Simulation summary

[DD-r²SCANH] CuAgAl2O4 (P-6m2, no. 187), 1/1 SL: calculated energy band gap = 2.7 eV